We ran BEEF-vdW on orthorhombic ZrTi$_2$S (Cmcm) and found that its formation energy from the elements is -0.87 eV per atom.

When tetragonal Sc$_2$Ir (I4/mcm) is calculated with DFT-r2SCAN, the volume per atom is 20.2 Å3/atom.

We ran DFT-r2SCAN on MnFeCo3Ni3 (C2/m) (remark: doubtful) and found that its formation energy from the elements is -0.09 eV per atom.

When UBi2 (Pnma) is calculated with DFT-PBEsol, the bulk modulus B is 67 GPa.

When monoclinic AgZnBi (C2/m) (+1.2% equibiaxial strain in (010)) is calculated with DFT-HSE06, the theoretical energy gap is 0.00 eV.

We ran r2SCAN+D3(BJ) on monoclinic C$_4$S$_6$ (P2$_1$/c) and found that its shortest C–neighbor distance in the first coordination shell is 1.377 angstrom and its longest C–neighbour distance in the first coordination sphere is 1.762 angstrom.

When trigonal Hf$_4$ZrS$_9$Te (P3m1) (-1% equibiaxial strain in (0001)) is calculated with HSE06+D3(BJ), the theoretical energy gap is 0.00 eV.

When tetragonal Eu$_4$GeSTe$_4$ (I4mm) is calculated with DFT-PBEsol, the volume per atom is 29.9 Å3/atom.

When orthorhombic Zn$_2$AsN$_3$ (Cmc2$_1$) is calculated with DFT-HSE06, the theoretical energy gap is 3.00 eV.

We ran DFT-HSE06 on Gd3Si2 (P4/mbm) and found that its magnetization M is 4.73 Bohr magnetons per atom.

When orthorhombic La$_2$FePdGe$_4$ (Amm2) (ISPIN = 1) is calculated with DFT-r2SCAN, the unit-cell parameter a is 4.330 angstrom, the b is 4.385 angstrom, the unit cell dimension c is 17.05 angstrom, the ρ$_{calc}$ is 7.494 g/cc and the average distance from each atom to its closest neighbor is 2.595 angstrom.

When Mg3Zn2Se2Te3 (Imm2) is calculated with vdW-DF-C09, the formation energy from the elements is -0.72 eV per atom.

When B20 cobalt monosilicide (under uniaxial strain of -1% in the [111] direction) is calculated with PBEsol+DMFT, the long-time d-shell moment in the paramagnet (maximum over sites) is 0.057 μB, the maximum short-time (τ = 0) d-shell moment is 1.313 μB and the quasiparticle mass enhancement 1/Z is 1.265.

When monoclinic WMo$_{10}$ (C2/m) is calculated with PET-OMat-S (machine-learned potential), the lowest optical phonon frequency at Γ (imaginary shown as negative) is 85.10 cm⁻¹.

We ran DFT-PBEsol on orthorhombic YCoGe$_2$ (Cmcm) and found that its theoretical energy gap is 0.00 eV.

We ran DFT-HSE06 on trigonal Sn$_2$In$_2$Te$_5$ (P$\bar{3}$m1) (P$\bar{3}$m1 ordering, 0% unlike pairs) and found that its DOS within ~0.4 eV of E$_F$ is 0.313 states/eV per atom.